Calculated properties

DFT (PBEsol) run on PtPdSi2 (space group Pmn21), +2% (010) biaxial strain, out-of-plane dimension fixed finished: DOS near EF (about ±0.2 eV) = 0.273 states/eV per atom, total energy per atom referenced to zero strain = 13.77 meV/atom, mean in-plane stress σ∥ (positive = tensile) = 7.518 GPa
DFT (PBEsol) run on TiMoN2 (space group Pmm2), +2% (100) biaxial strain, out-of-plane dimension fixed (remark: doubtful) finished: DOS near EF (about ±0.2 eV) = 0.097 states/eV per atom
DFT (PBE) run on C15 LaNi2, +1.5% (111) biaxial strain, out-of-plane dimension fixed finished: DOS near EF (about ±0.2 eV) = 0.585 states/eV per atom, total energy per atom referenced to zero strain = 4.963 meV/atom, mean in-plane stress σ∥ (positive = tensile) = 3.087 GPa
DFT-LDA run on C3Si5 (space group P3m1) finished: DOS near EF (about ±0.2 eV) = 0.249 states/eV per atom
r2SCAN meta-GGA run on Rh (elemental rhodium), at a pressure of 5 GPa finished: DOS near EF (about ±0.2 eV) = 1.242 states/eV per atom, mean Fermi speed = 6.399 10⁵ m/s
r2SCAN meta-GGA run on Rb2Sn2O5 (space group P4/mmm) finished: DOS near EF (about ±0.2 eV) = 0.068 states/eV per atom
r2SCAN meta-GGA run on PtNiGeSi (space group Pm), at a pressure of 7.5 GPa finished: DOS near EF (about ±0.2 eV) = 0.231 states/eV per atom
LDA (VWN) run on LaAg2 (space group Imma) finished: DOS near EF (about ±0.2 eV) = 0.827 states/eV per atom
SCAN run on TaNb2C3 (space group Immm) finished: DOS near EF (about ±0.2 eV) = 0.312 states/eV per atom
DFT-LDA run on fluorite-type ScH2 (space group Fm-3m), +3% biaxial strain in the (001) plane, other dimensions held finished: DOS near EF (about ±0.2 eV) = 0.263 states/eV per atom, mean Fermi speed = 5.165 10⁵ m/s
LAK run on WMo (space group R-3m), at a pressure of 6 GPa finished: DOS near EF (about ±0.2 eV) = 0.642 states/eV per atom, mean Fermi speed = 7.353 10⁵ m/s
DFT (PBEsol) run on CoNiGeSi (space group P21/m), +2% (010) biaxial strain, out-of-plane dimension fixed finished: DOS near EF (about ±0.2 eV) = 0.395 states/eV per atom, mean in-plane stress σ∥ (positive = tensile) = 7.365 GPa
DFT (PBEsol) run on HfZrMo2N4 (space group Pmm2) finished: DOS near EF (about ±0.2 eV) = 0.310 states/eV per atom
revPBE run on Rh2AuAg (space group P2/m), keeping the Pt2AuAg lattice finished: DOS near EF (about ±0.2 eV) = 1.527 states/eV per atom, mean Fermi speed = 2.861 10⁵ m/s, spin polarization around the Fermi energy = -23.11 %, maximum local spin moment = 0.338 Bohr magnetons
DFT (PBEsol) run on ZrMoN2 (space group R-3m) finished: DOS near EF (about ±0.2 eV) = 0.544 states/eV per atom, mean Fermi speed = 4.817 10⁵ m/s
r2SCAN meta-GGA run on SnGe2Si5 (space group P3m1), at 4 GPa finished: DOS near EF (about ±0.2 eV) = 0.105 states/eV per atom
DFT (PBEsol) run on NiMo (space group P2/m), keeping the NiFe lattice finished: DOS near EF (about ±0.2 eV) = 0.687 states/eV per atom
DFT (PBE) run on ZrMnAu (space group C2/m), -3% biaxial strain in the (010) plane finished: DOS near EF (about ±0.2 eV) = 0.909 states/eV per atom, spin polarization around the Fermi energy = -4.17 %, maximum local spin moment = 3.179 Bohr magnetons
revPBE+D3(BJ) run on AuAg3 (space group Pmmn), uniaxial strain ∥ [010]: -1.2% finished: DOS near EF (about ±0.2 eV) = 0.242 states/eV per atom
r2SCAN meta-GGA run on B2 ZrRu (space group Pm-3m) finished: DOS near EF (about ±0.2 eV) = 0.258 states/eV per atom
DFT (PBE) run on TiTaAl6 (space group P4/mmm), biaxially strained by +1% in the (001) plane finished: DOS near EF (about ±0.2 eV) = 0.299 states/eV per atom, total energy per atom referenced to zero strain = 2.738 meV/atom, mean in-plane stress σ∥ (positive = tensile) = 2.785 GPa
DFT-LDA run on C15 ScAl2 (space group Fd-3m), biaxially strained by +4.5% in the (001) plane finished: DOS near EF (about ±0.2 eV) = 0.637 states/eV per atom, total energy per atom referenced to zero strain = 44.49 meV/atom, mean in-plane stress σ∥ (positive = tensile) = 8.389 GPa
DFT (PBE) run on NaPt3B (space group P6/mmm) finished: DOS near EF (about ±0.2 eV) = 0.306 states/eV per atom
DFT-LDA run on Ge3C (space group P3m1), under +4.5% shear between [1-100] and [0001] finished: DOS near EF (about ±0.2 eV) = 0.194 states/eV per atom
r2SCAN meta-GGA run on TiTaVSi6 (space group P2) finished: DOS near EF (about ±0.2 eV) = 0.276 states/eV per atom
DFT (PBEsol) run on Co3Ni (space group P2/m), +1.5% uniaxial strain along [001] finished: DOS near EF (about ±0.2 eV) = 0.867 states/eV per atom, spin polarization around the Fermi energy = -65.12 %, maximum local spin moment = 1.656 Bohr magnetons, total energy per atom referenced to zero strain = 2.812 meV/atom, tension-positive uniaxial stress = 5.764 GPa
DFT (PBEsol) run on CoPd (space group R-3m), uniaxial strain ∥ [0001]: +1% finished: DOS near EF (about ±0.2 eV) = 1.099 states/eV per atom, mean Fermi speed = 3.556 10⁵ m/s, spin polarization around the Fermi energy = -73.24 %, maximum local spin moment = 1.887 Bohr magnetons, total energy per atom referenced to zero strain = 1.238 meV/atom, tension-positive uniaxial stress = 3.233 GPa; vs measured: unstrained CoPd (phase not stated): ordered moment = 2 μB (for Co, neutron diffraction)
DFT-LDA run on MoP (molybdenum monophosphide) (space group P-6m2) finished: DOS near EF (about ±0.2 eV) = 0.391 states/eV per atom, mean Fermi speed = 6.212 10⁵ m/s
TPSS run on NaGe2 (space group P-3m1) finished: DOS near EF (about ±0.2 eV) = 0.445 states/eV per atom, mean Fermi speed = 5.106 10⁵ m/s
WC run on V2CO (space group P-6m2) finished: DOS near EF (about ±0.2 eV) = 0.411 states/eV per atom, mean Fermi speed = 2.563 10⁵ m/s
DFT (PBEsol) run on KCuWN2 (space group P-4m2) finished: DOS near EF (about ±0.2 eV) = 0.591 states/eV per atom
DFT (PBEsol) run on Ti2ZrMoC4 (space group C2/m), biaxially strained by +0.75% in the (001) plane finished: DOS near EF (about ±0.2 eV) = 0.340 states/eV per atom, total energy per atom referenced to zero strain = 1.855 meV/atom, mean in-plane stress σ∥ (positive = tensile) = 4.487 GPa